Within DFT-r2SCAN, Li3PTeSe3 (space group Cm) (-0.75% biaxial strain in the (100) plane) is found to have an ε_s of 8.0.

RuNiSn4 (space group R-3m) was studied in RPA@r²SCAN, where its formation energy equals -0.15 eV/atom.

AlCdMnAgO4 (space group I-4, no. 82) was studied in rSCAN, where its total magnetic moment per atom equals 0.62 μB per atom.

V2Se (space group P4/nmm) was studied in r²SCAN+rVV10, where its D(E) averaged from about 0.2 eV below to about 0.2 eV above E_F equals 0.755 states/eV per atom.

Within DFT-r2SCAN, Zn7HgS8 (space group P3m1, no. 156) is found to have an electron effective mass of 0.23 m_0.

PbSnO3 (space group Cmcm) was studied in DFT-r2SCAN, where its formation energy equals -1.57 eV/atom.

Within TM, Sn2CdAs2 (space group R-3m, no. 166) (+4.5% shear, axes [11-20] and [1-100]) is found to have a theoretical electronic band gap of 0.00 eV.

Rh2RuZrB (space group P4/mmm, no. 123) was studied in OFR2, where its formation energy equals -0.64 eV/atom.

Bi2S2Te (space group C2/m) was studied in r²SCAN+D3(BJ) (remark: without LO-TO splitting), where its highest Γ-point phonon frequency equals 244 cm-1.

Within DFT-PBEsol, In3Te (space group R-3m, no. 166) (remark: doubtful) is found to have an in-plane Drude plasma frequency of 6.241 eV.

Cd4SSeTe2 (space group R3m, no. 160) (ε_biax = +1% in the (0001) plane, all other strains zero) was studied in DFT (LDA), where its strain energy E_s equals 2.165 meV/atom and its average in-plane stress (tensile positive) equals 1.148 GPa.

Within DFT-r2SCAN, Rb5AuI4 (space group I4/mmm) (+1% biaxial strain in the (001) plane) is found to have a strain energy E_s of 0.878 meV/atom and an average in-plane stress (tensile positive) of 0.277 GPa.